Calculated properties

[r²SCAN+rVV10] Sn-doped tetragonal Hf0.5Zr0.5O2 (P42/nmc) with 18.8% of the cation sites substituted, σ = 0, single SQS configuration, Hf13Zr13Sn6O64: volume per cation site = 33.84 Å³
[r²SCAN+rVV10] t-ZrO2:Ba (P42/nmc) with 3.12% Ba on the cation sublattice and 1.56% charge-compensating V_O on the O sublattice, coherent with the (001) plane of the polar phase at -1% biaxial strain, in its own most stable orientation, one SQS supercell (Zr31BaO63): volume per cation site = 33.69 Å³, mean in-plane stress (positive if tensile) = -3.7 GPa
[r²SCAN+rVV10] zinc blende GaN with B on 6.25% of the cation sites, stress-free, one quasi-random Ga45B3N48 cell: volume per cation site = 21.80 Å³
[r²SCAN+rVV10] wurtzite GaN with Sc on 25% of the cation sites, (0001) film at +3% biaxial strain, one quasi-random Ga36Sc12N48 cell, uniform polarization reversal through the layered hexagonal structure: volume per cation site (at the transition state) = 22.85 Å³, c/a ratio (at the transition state) = 1.385, computed band gap (at the transition state) = 2.13 eV
[r²SCAN+rVV10] GaN (wurtzite), Zn content 25% and Ti content 25% of cation sites, fully relaxed, one Ga24Zn12Ti12N48 SQS, lowest unconstrained polarization switching pathway found for 48 f.u.: volume per cation site (at the transition state) = 23.81 Å³, c/a ratio (at the transition state) = 1.619, computed band gap (at the transition state) = 1.46 eV
[r²SCAN+rVV10] wurtzite polymorph of ZnO with S substituting for 4.17 of every 100 anions, fully relaxed Zn48O46S2 supercell: volume per cation site = 23.90 Å³, c/a ratio = 1.612, mean internal parameter u = 0.3793
[r²SCAN+rVV10] polar Pca2₁ phase of HfO2 with 6.25 cat.% Be and compensating vacancies on 3.12% of O sites, σ = 0, single SQS configuration, Hf30Be2O62: volume per cation site = 33.06 Å³, mean polar displacement of the anions from their fluorite sites = 0.220 Å
[r²SCAN+rVV10] HfO2:Si (Pca2₁, Si on 6.25% of cation sites), (001) film, εxx = εyy = -3%, single SQS cell (Hf30Si2O64): volume per cation site = 31.72 Å³, mean polar displacement of the anions from their fluorite sites = 0.278 Å, mean in-plane stress (positive if tensile) = -12.5 GPa